formula  space group  case  method  remark  result  experiment
In$_{2}$GaAlO$_{6}$  #8  -  PBEsol  -  electron effective mass 0.21 m_0  -
TiTa$_{2}$NbC$_{4}$  #12  -  PBEsol  -  volume per atom 11 Å3/atom  -
MnFeCo$_{3}$Ni$_{3}$  #166  under biaxial strain of -1.5% in the (0001) plane  MEAM (force field)  -  energy difference ΔE with respect to the unstrained lattice 5.761 meV atom⁻¹; average in-plane stress (tensile positive) -5.659 GPa  -
SnSiO4  P2  -1% biaxial strain in the (001) plane  PBE  -  lattice constant a 5.795 Å; b 5.092 Å; unit cell dimension c 9.537 Å; volumetric mass density 3.733 g cm⁻³; average nearest-neighbor distance 1.723 Å; smallest first-neighbour distance of silicon 1.619 Å  -
silver (Ag)  -  -  SCAN  -  DOS near E$_{F}$ (about ±0.2 eV) 0.255 states/eV per atom; Fermi-surface average of v$_{F}$ 14.75 10⁵ m/s  -
hcp copper  -  under biaxial strain of +2% in the (0001) plane  LDA  -  DOS near E$_{F}$ (about ±0.2 eV) 0.314 states/eV per atom; Fermi-surface average of v$_{F}$ 10.09 10⁵ m/s; average in-plane stress (tensile positive) 6.071 GPa  -
Sr$_{4}$Gd$_{3}$Cu$_{3}$  #186  -  PBE+U  -  maximum local spin moment 7.090 μ_B  -
AgBP$_{2}$S$_{6}$  -  ultrathin sheet, +0.75% in-plane biaxial strain  PBE  -  EA 4.5 eV  -
manganese(II) sulfide (MnS)  #166  under biaxial strain of -2.25% in the (0001) plane  PBE  -  ε$_{zz}$ (z normal to the (0001) plane) 1.914 %  -
Ni$_{4}$B$_{3}$  #15  under biaxial strain of +3% in the (100) plane  RPBE  -  DOS near E$_{F}$ (about ±0.4 eV) 0.445 states/eV per atom  -
boron nitride (BN)  #42  -  SevenNet-0 (machine-learned potential)  doubtful: it includes the strain energy of another functional's geometry  E$_{f}$ -1.3 eV atom⁻¹  BN (hexagonal, P63/mmc): formation enthalpy -1.32 eV/atom (298 K, combustion calorimetry)
KLaZr2O6  P4/mmm  -  SevenNet-0+D3(BJ) (machine-learned potential)  -  single-crystal elastic constant C44 62.18 GPa; Poisson's ratio (Voigt–Reuss–Hill average) 0.293; polycrystalline longitudinal sound velocity 7.133 km s⁻¹; transverse acoustic velocity v$_{T}$ in polycrystalline form 3.861 km s⁻¹; Debye temperature Θ$_{D}$ from the average sound velocity 527.8 K  -
La$_{2}$AgGaSb$_{4}$  #115  -  PBE  -  E$_{f}$ -0.7 eV atom⁻¹  -
Ba$_{2}$TiNbO$_{6}$  #123  -  SevenNet-l3i5 (machine-learned potential)  -  E$_{f}$ -2.9 eV atom⁻¹  -
InAlO$_{3}$  #155  -  LDA  -  theoretical E$_{g}$ 2.5 eV  -
CaCdB$_{4}$H$_{16}$  #35  -  PET-OMat-S (machine-learned potential)  without LO-TO splitting  maximum zone-center phonon frequency (no LO-TO splitting) 2465 1/cm  -